DFT results

| Crystal | Symmetry | System | Theory | Remark | Result | experiment |
|---|---|---|---|---|---|---|
| SnNaCl3 | R3c, #161 | - | GGA-PBEsol | - | CBM effective mass 0.93 mₑ | - |
| AlIn4As3Sb2 | Imm2, #44 | - | r2SCAN+SOC | doubtful: the gap is so narrow that the bands may be crossed or inverted | calculated smallest valence-to-conduction band gap at the same k-point 0.055 eV | - |
| AlZnMgCa | F-43m, #216 | - | DFT-LDA | - | formation energy from the elements -0.18 eV atom⁻¹ | - |
| TiNI | P4/nmm, #129 | - | rVV10+SOC | doubtful: the gap is so narrow that the bands may be crossed or inverted | calculated band-gap energy 0.14 eV | - |
| Sb2S2Te | R-3m | +0.75% biaxial strain in the (0001) plane | rev-vdW-DF2 | - | E_strain 0.691 meV/atom; average of the two in-plane principal stresses (tension taken as positive) 0.630 GPa | - |
| Mo3Ta3Sb2 | R32, #155 | on the lattice of V3Mo3Sb2 | r²SCAN | - | density of electronic states g(E) within roughly 0.2 eV on either side of the Fermi level 0.436 states/eV per atom | - |
| Zn5MgO6 | P3m1, #156 | - | r²SCAN | - | formation energy from the elements -1.84 eV atom⁻¹ | - |
| Al5P4As | I-4m2, #119 | at 1 GPa | HSE | - | calculated smallest valence-to-conduction band gap at the same k-point 2.334 eV | - |
| hexagonal GaN | - | -1.2% uniaxial strain along [11-20] | GW (G0W0@PBEsol) | - | calculated band-gap energy 3.10 eV | unstrained GaN (P63mc): band gap 3.4 eV (bulk) |
| Hf3ZrAl2 | P-3m1 | - | r²SCAN | - | phonon resistivity ρ_ph perpendicular to c at T = 300 K 54.42 μΩ·cm; phonon-limited electrical resistivity ρ_c at 300 K 36.40 μΩ·cm; λ_e-ph 0.596; mean free path of electrons at 300 K 2.936 nm | - |
| Zn4Ag2Rh | I4/mmm, #139 | - | sX-LDA | - | density of electronic states g(E) within roughly 0.2 eV on either side of the Fermi level 0.243 states/eV per atom | - |
| AgRu4Nb3 | I4/mmm, #139 | - | HISS | - | atomic volume 15.3 Å^3/atom | - |
| Ti3Ru | P4/mmm | - | rVV10 | - | density of electronic states g(E) within roughly 0.2 eV on either side of the Fermi level 1.350 states/eV per atom; Fermi velocity averaged over the Fermi surface 2.756 10⁵ m/s; energy per atom referenced to the Immm structure 40.29 meV/atom | - |
| Sc2Zn2Sn | Cmmm | - | GGA-PBEsol | - | bulk elastic modulus 84 GPa | - |
| InY2 | P63/mmc, #194 | - | HSE | - | calculated band-gap energy 0.00 eV | - |
| moganite (SiO2) | C2/c | +1.5% biaxial strain in the (010) plane | r²SCAN | - | static dielectric constant κ 4.3 | unstrained SiO2 (amorphous, fused silica): static permittivity 4 (DC) |